We ran TASK on a Ga vacancy near the interface between Al2O3 and As-terminated In0.5Ga0.5As(001) (2.4 Å into the In0.5Ga0.5As from interface 2, the lower As-terminated (001) face of In0.5Ga0.5As against Al2O3, at a site bonded to 4 As) (remark: one site in one model; one charge is only metastable; the defect moves or rebonds away from this site; not converged with the cell's size; the same calculation in HSE06 missed its lab check) and found that its defect transition level (+3/+1) above EV of In0.5Ga0.5As is -0.45 eV, its defect transition level (+2/+1) above EV of In0.5Ga0.5As is -1.39 eV and its defect transition level (-1/-2) above EV of In0.5Ga0.5As is 1.19 eV.